First-principles data

Q: What does DFT (PBEsol) give for rhombohedral InScAl3N5 (R3m) (under uniaxial strain of -2.4% in the [0001] direction) (remark: without LO-TO splitting)?
A: The highest zone-center phonon is 825 cm-1.